DFT results

We ran PET-OMAD-S (machine-learned potential) on Zr2NbO6 (space group P-3m1) (+3% biaxial strain in the (0001) plane) and found that its volume is 10.8 Å³/atom.